According to r2SCAN+rVV10, the band of the symmetric C-H stretch of CH3 bonded to C (2 modes per cell) at the reacting site after the step Ru(dmbd)(CO)3 → Ru(dmbd)(CO)2* + CO* (dmbd = 2,3-dimethylbutadiene) on Mo(110) (clean) (1.1 nm² per periodic cell) (remark: not checked against measurements; the product may have lower forms) has an infrared band strength per cell for out-of-plane polarisation of 9.8 km/mol.
According to r2SCAN+rVV10, a surface O atom (bonded to Si, and to P of the adsorbate; 0.4 Å below the adsorbate-free surface's top heavy atom) beside the adsorbed product of the step O-H* + P(NMe2)3 → O-P(NMe2)2* + HNMe2 on α-cristobalite SiO2(101) with 4.9 single silanols per nm² (coverage 0.61 per nm²) (remark: the product may have lower forms) has an oxygen–silicon bond length of 1.63 Å and a d(O–P_ads) of 1.63 Å.
According to RPBE ΔSCF on r2SCAN+rVV10 geometries, a C atom (in C4H12NSi; bonded to N and 3 C) of the adsorbed product of the step SiH2(NHtBu)2 → SiH2(NHtBu)* + NHtBu* on clean (100) surface of TiN (surface coverage 0.86 nm⁻²) (remark: not checked against measurements; the program warned about the relaxation's electronic state; the product may have lower forms; the hole is probably overscreened in this small cell) has a core-level C 1s binding-energy shift (relative to C bonded to N and 3 C in gaseous SiH2(NHtBu)2, after adding the adsorbate-free surface's work function) of -1.10 eV.
According to rev-vdW-DF2, the band of the skeletal bend at C bonded to two C and O (mixed with the rock of CH3 bonded to C; antisymmetric Ir-O stretch of O bonded to C and Ir; the 2nd highest in wavenumber of 4 such; 6 modes per cell) at the reacting site after the step Si-H* + Ir(acac)3 → Si-Ir(acac)2* + Hacac on Si(100)-(2×1), with one H on each dimer atom (1.2 nm² cell) (remark: the product may have lower forms) has a harmonic vibrational frequency (intensity-weighted average) of 656 1/cm.
According to r2SCAN+rVV10, Al in place of Si at the coincident-lattice interface between the Si-terminated (111) face of CoSi2 and a graphene bilayer (lowest-energy configuration, one solute atom per 1.10 nm² of interface, 3:7 surface-cell coincidence, in-plane rotation of 10.9°, in-plane strains of 0.1% and 0.1% in the graphene) (remark: an idealized interface, with no sites tried inside the graphene) has a nearest Co neighbor distance of the Al solute of 2.37 Å, a nearest Si neighbor distance of the Al solute of 2.63 Å, a Bader charge of solute Al of 2.22 e and a V_Vor(Al solute) of 13.8 Å3.
According to HSE06, F_i in stibnite antimony trisulfide in Pnma (using elemental reference phases for the atomic chemical potentials) (remark: a lower state may be missing; an unsure finite-size correction; the guest may have taken a host atom's site; not checked against measurements) has a formation energy in the +5 charge state with the Fermi level at the valence band maximum of -4.66 eV.
At the HSE06-D3(BJ)//r2SCAN+rVV10 with a ωB97M-V cluster correction level, the etch step (*N)2(*NH)GeF + HCl(g) → (*N)2GeClF···*NH2 (HCl adding across the Ge-N back bond (to *NH); Ge in place of the reacting Si atom) on β-phase Si3N4 (0001) surface functionalized with NH2 at 6.0 groups/nm² and NH at 6.0 groups/nm² (A_cell = 1.50 nm²) (remark: r2SCAN+rVV10 missed its lab check on barriers; a higher saddle may lie on the way; a proton is already shared or passed in the adsorbed state) shows an activation energy from the adsorbed state of 1.39 eV.
At the RPBE on r2SCAN geometries level, one impact of a neutral 50 eV Ar atom on α-Al2O3(0001) covered by 15.3 bridging OH groups per nm² (incident at 0° to the surface normal, trajectory 1.44 Å from H (height 0.8 Å above the top) and 0.95 Å from a top-level O, 0 K slab) (remark: not checked against measurements; a longer run might end differently; one trajectory, not a mean) shows a net energy change of the relaxed slab plus any departed species at rest, relative to the pristine slab and the free projectile of 2.73 eV.
At the BEEF-vdW on rescaled rev-vdW-DF2 geometries level, a single Ir-for-Si substitution in the terminating Ni/Si plane of NiSi(010) (b < a < c setting) (remark: the same calculation in rev-vdW-DF2 missed its lab check on pure metals; a host atom moved far off its site) shows a reaction energy ΔE for host + Ir(s) → Ir-substituted host + Si(s) of 1.05 eV and a segregation energy relative to the equivalent site 5.0 Å below the surface (negative if this site is favored) of -1.11 eV.
At the HSE06 level, a Ga atom (bonded to 3 N at 1.85 to 1.88 Å; 2.3 Å from the defect's centre; 1.0 Å into the GaN from the interface) at a Ga dangling bond (backed by three N) with added H (charge +2; 0.3 Å into the amorphous SiO2 from the interface) in a stack of SiO2 on (1-100)-oriented GaN (remark: one small model of the interface; the passivant doesn't stay bonded at the defect; a bond of the stack has broken; the defect has rebonded away from its first site) shows an IAO partial charge on Ga in the ground state of 0.99 e.
According to r²SCAN, N_i in tetragonal iridium oxide in P4_2/mnm (most stable, N replaces an O atom and kicks it out, 1 O around N, host O displaced off lattice sites) has a N Bader charge of -0.27 e and a N Bader volume of 7.9 Å3.
According to HSE06, oxygen interstitial near the heterointerface of an amorphous Al2O3 film on amorphous SiO2 (site in a-Al2O3 at 2.0 Å from interface no. 1, coordinated by 3 Al in the +2 state and by 4 Al in the -2 state) (remark: one site in one model; this method missed its lab check) has an a_iso (17O, atom with the most spin, q = -1) of -39.3 MHz.
At the HSE06 level, Hg_Si in zinc-blende SiGe in F-43m (an ordered alloy, charge 0, spin 1, about C3v symmetry, nucleus: Si with 4 Ge at 2.40 Å, 5.97 Å from the atom with the most spin, mean of 6 alike) (remark: the ground state is unsure) shows a net spin within the atom's Voronoi cell of 0.017 electrons, a l = 0 projected spin population in the atom's PAW sphere of 0.001 electrons, a PAW-sphere p spin population of the atom of 0.007 electrons and a d-orbital spin population in the atom's PAW sphere of 0.001 electrons.
According to LAK on r2SCAN geometries, the 96 O atoms in amorphous Ga-Zn oxide (Ga:Zn = 2:1) (defect-free, quenched sample 6) (remark: such values missed their lab check; a learned potential made the glass) has an overall mean magnitude of the ¹⁷O NMR quadrupolar coupling C_Q of 4.50 MHz, an average magnitude of C_Q(¹⁷O) for the 80 O atoms bonded to 3 metals of 4.83 MHz and an average magnitude of C_Q(¹⁷O) for the 14 O atoms bonded to 4 metals of 2.66 MHz.
According to r2SCAN ΔSCF on r2SCAN+rVV10 geometries, a surface O atom (bonded to Hf, and to Ti of the adsorbate; 0.1 Å below the adsorbate-free surface's top heavy atom) beside the adsorbed product of the step O-H* + Ti(OiPr)4 → O-Ti(OiPr)3* + iPrOH on amorphous HfO2 with 6.7 OH per nm² (coverage 0.84 per nm²) (remark: its lab check passed, but had no case like this; one small patch, and a learned potential made the glass; the product may have lower forms) has a BE(O 1s) relative to E_vac of the surface prior to adsorption (single-line experimental calibration) of 534.45 eV, an O 1s BE shift from the substrate signal of 0.10 eV, a ΔBE_initial(O 1s) vs. substrate peak of 0.12 eV and a final-state (screening) contribution to the O 1s binding energy shift from the substrate line of -0.02 eV.
According to PBEsol on HSE06 geometries, the W_Hf–F_O pair in HZO in Pc (polar orthorhombic phase, Hf and Zr in alternate (001) planes, charge +1, spin 1, on the O site with 2 Hf and 1 Zr at a mean 2.11 Å, about C1 symmetry, nucleus: Zr with 7 O at 2.03 to 2.29 Å, 3.38 Å from the atom with the most spin) (remark: hardly checked against measurements for such a metal; the isotropic part lacks core polarization) has a ⁹¹Zr anisotropic hyperfine coupling constant b (A∥ = a + 2b) of -0.37 MHz.
According to r²SCAN, Pd impurity at the (21-31) twin boundary of hcp Ru (segregation site: most open Ru, boundary area per solute atom = 0.93 nm²) (remark: this method missed its lab check) has a segregation energy ΔE_seg from a bulk Ru substitutional site (negative if bound) of -0.44 eV.
At the rev-vdW-DF2 level, the band of the antisymmetric N-C stretch of CH3 bonded to N (mixed with the rock of CH3 bonded to N; the lower in wavenumber of 2 such; one mode per cell) at the reacting site after the step SiMe3* → SiMe2* + Me* (earlier: SiMe3(NMe2) dissociates at its bond to NMe2) on Ir(111) (clean) (1.0 nm² per periodic cell) (remark: the product may have lower forms) shows an average interatomic distance in the bonds that stretch of 1.474 Å.
According to HSE06 on r2SCAN geometries, an O atom (bonded to 2 In, 1 Ga and 1 Zn; 3.57 Å from the defect) at an O vacancy with one H 2.9 Å away (charge -1; as H on metal; the missing O was bonded to 3 In; the metals nearest to the vacant site are In at 1.9 Å, In at 1.9 Å, In at 2.0 Å, Zn at 2.9 Å and Ga at 3.5 Å) in a-InGaZnO4 cooled at a rate of 3 × 10¹² K/s (remark: such values missed their lab check; a learned potential made the glass; metals trap two of the electrons, and in HSE06 such forms are almost never as stable as charge +1; includes a lasting rearrangement of the glass) has a nuclear quadrupole coupling constant C_Q of ¹⁷O of -2.67 MHz.
According to optB88-vdW//rev-vdW-DF2, the reaction Al(C2H5)I* → Al(C2H5)* + I* on Al/Cu-terminated θ-CuAl2(101) (remark: the same calculation in rev-vdW-DF2 missed its lab check) has an ETS − EIS, with the adsorbed reactant as initial state of 0.31 eV.
According to LDA, the antipolar Pbca phase of ZrO2 with Si and Sn substituted on 3.12% and 3.12% of the cation sites, respectively (cell and ions relaxed to zero stress, single Zr30SiSnO64 SQS cell) (remark: not checked against measurements) has a smallest of the three pseudocubic lattice parameters of 4.976 Å, an intermediate pseudo-cubic cell parameter of 5.028 Å and a longest pseudocubic lattice constant of 5.191 Å.
At the r²SCAN level, the H_i–S_As pair in zinc-blende gallium arsenide (charge state 0, C_3v symmetry) shows a H-Ga bond distance at the defect in the 64-site cell with one k-point of 1.607 Å, a S–Ga separation averaged over 3 neighbours of the defect's sulfur atom (64-site supercell, single-k-point sampling) of 2.384 Å and a total magnetic moment (spin contribution) of 0 μ_B.
At the r2SCAN+rVV10 level, the reaction Se-Se + H2 → Se-H + H-Se of one molecule with one Se-Se bond in GeSe2 (amorphous) (at one 2.41 Å bond picked for a low transition state, with the attacked Se bonded to 1 Ge and 1 Se, and the leaving Se to 1 Se and 1 Ge at an angle of 96° to the bond) (remark: barely checked against measurements; a learned potential made the glass; probably about 0.2 eV too low, to judge by coupled cluster on molecules) shows a transition state energy ETS (referenced to the free gas and pristine glass) of 1.37 eV and an activation energy relative to the molecule's lowest-energy state next to the bond of 1.23 eV.
According to r²SCAN, LiF in Fm-3m (in tension along [110], other stresses relaxed) (remark: past the first instability in r2SCAN) has a bond distance r_Li–F (bond with the largest elongation, ε_tensile = 15%) of 2.151 Å, a bond distance r_Li–F (bond with the largest elongation, ε_tensile = 17.5%) of 2.180 Å, a bond distance r_Li–F (bond with the largest elongation, ε_tensile = 20%) of 2.211 Å, a bond distance r_Li–F (bond with the largest elongation, ε_tensile = 22.5%) of 2.241 Å, a bond distance r_Li–F (bond with the largest elongation, ε_tensile = 25%) of 2.272 Å and a bond distance r_Li–F (bond with the largest elongation, ε_tensile = 27.5%) of 2.305 Å.
According to HSE06, S_i in rutile tin dioxide (most stable configuration on the diffusion path) (remark: a rival form or path lies close; not checked against measurements) has a lowest principal value of the force dipole tensor at defect charge q = +2, Fermi level at the top of the valence band (positive when it dilates the crystal) of 18.0 eV, an intermediate principal double-force moment of the defect (elastic dipole, positive = expansive), charge +2, Fermi level at the top of the valence band of 21.8 eV and a P1 in the +2 charge state for EF = Ev (elastic dipole principal values ordered P1 ≥ P2 ≥ P3, positive for dilatation of the crystal) of 29.6 eV.
At the r2SCAN+rVV10//rev-vdW-DF2 level, CH3CH2CH2(ads) → CH3CH2CH(ads) + H(ads) on tetragonal MoSi2(110) (Mo/Si termination) (remark: not checked against measurements) shows a ΔEr (each adsorbed species calculated separately) of -0.11 eV.
According to r2SCAN ΔSCF on r2SCAN+rVV10 geometries, a C atom (in C2H6N; bonded to 3 H and N; one of 2 alike) of the adsorbed product of the step Ta(NMe2)5 → Ta(NMe2)4* + NMe2* on Cu(111) (clean surface) (surface coverage 1.14 nm⁻²) (remark: not checked against measurements; the product may have lower forms; the hole is probably overscreened in this small cell) has a C 1s XPS chemical shift vs. C bonded to 3 H and N in gas-phase Ta[N(CH3)2]5 (adsorbate-free surface work function added) of -0.49 eV and a final-state (screening) part of the C 1s shift (relative to C bonded to 3 H and N in gaseous Ta(NMe2)5, after adding the adsorbate-free surface's work function) of -2.18 eV.
At the RPBE on r2SCAN geometries level, Bi_Si in tetragonal tungsten disilicide in I4/mmm (remark: not checked against measurements; may not be converged with the cell's size) shows a dissolution energy of Bi with elemental bulk Bi and Si as reference states of 4.54 eV.
At the binary-encounter-Bethe (BEB) theory on G0W0 levels//ωB97X-D3(BJ) level, gaseous SiH2(NMe2) (name: (dimethylamido)dihydridosilicon) (remark: not checked against measurements) shows an E(σ_max) for electron-impact ionization of 68 eV.
At the HSE06 level, Mg on Si's site next to Ti on Si's site in 4H-SiC in P63mc (on the quasi-cubic site of Si and the quasi-cubic site of Si, net spin 2 μB at charge 0 and 1 μB at charge -1) (remark: the spin is unsure; such values missed their lab check) shows an emission bandwidth at 0 K for electron capture by a center of charge 0 of 0.33 eV.
According to DD-r2SCAN, Pd_In in cubic indium phosphide in F-43m (N↑ − N↓ equivalent to 3 μB at q = 0 and 2 μB at q = -1) (remark: the spin is unsure) has a (0/-1) acceptor level above the valence band of 0.74 eV and a (0/-1) acceptor level below the conduction band of 0.74 eV.
According to transition-state theory with Eckart tunneling on r2SCAN-D4//ωB97X-D3(BJ), the protolytic elimination of HCl from WH3Cl3 + H2 to form WH4Cl2 in the gas phase (remark: the same calculation in ωB97M-V missed its lab check on rates; a lower saddle may exist) has a log₁₀[k∞(100 °C)/(cm³ molec⁻¹ s⁻¹)] of -28.4, a log₁₀[k∞(200 °C)/(cm³ molec⁻¹ s⁻¹)] of -24.9, a log₁₀[k∞(300 °C)/(cm³ molec⁻¹ s⁻¹)] of -22.5 and a log₁₀[k∞(400 °C)/(cm³ molec⁻¹ s⁻¹)] of -20.9.